Calculated properties

(11-20)-oriented AlGaP2 surface (P3m1), 3.9 Å film; SevenNet-0 (machine-learned potential); surface energy γ 0.60 J m-2
TiSiC2 (P3m1), neutral C-on-Si antisite (site 2 of 2), 32-atom cell; mBJ; calculated largest energy gap near the Fermi level 1.416 eV; calculated ε(lowest unoccupied) − ε(highest occupied) 1.416 eV